Calculated properties

We ran LDA on Ge₂SbGaTeSe₄ [P3m1] (remark: doubtful: it includes the strain energy of another functional's geometry) and found that its mixing energy relative to Ge₂SbGaTe₅ and Ge₂SbGaSe₅ in the P3m1 structure is 14.18 meV/atom.